DFT results

At the DFT-r2SCAN level, Ti5Ge4 (space group Pnma) (at 600 K) (remark: metallic, and in good metals electrons carry most of the heat; by PBEsol, their part is 6.9 W/(m K) at 300 K; the lattice part leaves out scattering by electrons, so may be too high) shows a lattice thermal conductivity (a) of 2.9 W/(m K), a lattice thermal conductivity (b) of 2.5 W/(m K) and a lattice thermal conductivity (c) of 2.8 W/(m K).
According to PBEsol + SOC, HfAsS (space group Immm) has a superconducting temperature at other mu star (0.10) of 0.00 K and a superconducting temperature at other mu star (0.16) of 0.00 K.
At the HSE06 + SOC level, free carriers (electrons) in SrCa3Te4 (space group Cmmm) shows a highest power factor over relaxation time (300 K) of 10 ×10¹⁰ W/(m K² s), a highest power factor over relaxation time (600 K) of 28 ×10¹⁰ W/(m K² s) and a highest power factor over relaxation time (900 K) of 50 ×10¹⁰ W/(m K² s).
According to HSE06 + SOC, free carriers (electrons) in MgCdTe2 (space group Cm) has a Seebeck coefficient at 900 K (doping 1e+18 per cm³) of -402 μV/K, a Seebeck coefficient at 900 K (doping 1e+19 per cm³) of -213 μV/K and a Seebeck coefficient at 900 K (doping 1e+20 per cm³) of -80 μV/K.
According to r2SCAN + SOC, Na2AuSb (space group Cmcm) (remark: The undoped crystal's own electrons and holes change the coefficient by 10 μV/K or more up to 10¹⁹ per cm³ at 600 K and up to 10¹⁹ at 900 K, and the second set's often at heavier doping and lower temperature too. Those values, of which some even have their sign reversed, hang on the gap, and on giving electrons and holes the same relaxation time. r2SCAN usually makes a gap too narrow. HSE06 gives these bands a gap of 0.53 eV) has a undoped conductivity over relaxation time (a, 300 K) of 0.00061 ×10¹⁸ per Ω m s, a undoped conductivity over relaxation time (a, 600 K) of 0.067 ×10¹⁸ per Ω m s, a undoped conductivity over relaxation time (a, 900 K) of 0.39 ×10¹⁸ per Ω m s, a undoped conductivity over relaxation time (b, 300 K) of 0.00044 ×10¹⁸ per Ω m s, a undoped conductivity over relaxation time (b, 600 K) of 0.061 ×10¹⁸ per Ω m s and a undoped conductivity over relaxation time (b, 900 K) of 0.45 ×10¹⁸ per Ω m s.
According to r2SCAN and HSE06, chalcomenite (CuSeO3·2H2O) has a static permittivity of 5.
At the r2SCAN + SOC level, NbO2 (space group C2/m) (remark: The undoped crystal's own electrons and holes change the coefficient by 10 μV/K or more up to 10²¹ per cm³ at 300 K, up to 10²¹ at 600 K and up to 10²¹ at 900 K, and the second set's often at heavier doping and lower temperature too. Those values, of which some even have their sign reversed, hang on the overlap, and on giving electrons and holes the same relaxation time. r2SCAN can close a real gap. HSE06 gives these bands a gap of 0.33 eV) shows a undoped Seebeck coefficient (300 K) of 1 μV/K, a undoped Seebeck coefficient (600 K) of -27 μV/K and a undoped Seebeck coefficient (900 K) of -45 μV/K.
At the DFT-r2SCAN level, GdPS (space group Pnma) (600 K) shows a lattice thermal conductivity within one 100 nm grain (a) of 2.6 W/(m K), a lattice thermal conductivity within one 100 nm grain (b) of 3.4 W/(m K) and a lattice thermal conductivity within one 100 nm grain (c) of 1.3 W/(m K).